Simulation summary

With r²SCAN, we obtain for monoclinic AlWO4 (C2/m) a net spin moment of 0.00 μB/atom.
With r²SCAN, we obtain for tetragonal Mn4Co11Ge5 (I4/m) a largest atom-resolved magnetic moment of 3.32 μB, a saturation magnetization of 1.36 T, a magnitude of the spin polarisation of the Fermi-level density of states of 100 % and an energy by which FM order is favored over the best competing order of 131 meV per magnetic atom.
Calculations on the (111) surface of Gd3AlO (Pm-3m) (slab: large) with the study of adsorption in HSE06+D4 (starting from r2SCAN's structures) yield an E_ads of CO (HSE06+D4) of -2.83 eV.
With r2SCAN+rVV10, we obtain for the (110) surface plane of cubic ordered Mg0.25Cd0.75Te (P-43m) (against: water) a semi-local DFT ionization potential (IP) of 5.71 eV and a semi-local DFT electron affinity (EA) of 4.09 eV.
Calculations on monoclinic CdZn31O16Se16 (C2) with r2SCANh yield a ΔE_f of -1.17 eV per atom.
With RPA, on RPBE's structures, we obtain for the (111) surface of PmAg4Cd (F-43m) a CO adsorption energy (RPA) of -0.71 eV.
Calculations on cubic HfCr2 (Fd-3m) with PBEsol yield a theoretical density of 10.91 g/cc, a decomposition energy ΔE_d (compound minus competing phases) of -88 meV per atom and a Fermi-level density of states of 0.55 per eV per atom. Measurements on HfCr2 (C14, P63/mmc) find a density of 10.2 g/cm³.
With r2SCAN+rVV10, we obtain for monoclinic FeGe3S8F48 (C2/m) a ΔE_f of -2.06 eV per atom.
Calculations on tetragonal Ag2HgGeSe4 (I-4) with HSE06+D3 yield a theoretical smallest direct gap of 0.90 eV, a theoretical band gap including spin-orbit coupling of 0.80 eV, a theoretical density of 6.55 g/cc and a decomposition energy ΔE_d (compound minus competing phases) of 15 meV per atom.
With r²SCAN, we obtain for ottemannite Sn2S3 (Pnma) a r2SCAN electronic dielectric constant of 9.65.
With r2SCAN+rVV10, we obtain for trigonal KLa2Se3 (P-3m1) a net spin moment of 0.00 μB/atom.
Calculations on Hf5Si3 (P63/mcm) with r²SCAN yield an elongation of the equilibrium crystal habit of 1, a flatness of the equilibrium crystal shape of 1.14, a fraction of the Wulff shape covered by the predominant {hkl} family of 33 %, a Wulff-shape surface energy Σγ_hkl A_hkl/ΣA_hkl of 2.12 J m⁻², a formation energy at a particle size of 5 nm of -0.484 eV per atom and an ECS sphericity of 0.96.